Computed values

NiAs-type MgTe (P6$_3$/mmc), (10$\bar{1}$0) plane strained biaxially by +2% by DFT-PBEsol -> direction-averaged hole mass m$_h$ (harmonic mean) 0.312 m_0, ΔE vs. the undeformed cell 5.424 meV atom⁻¹, half-trace of the in-plane stress tensor (compression negative) 1.673 GPa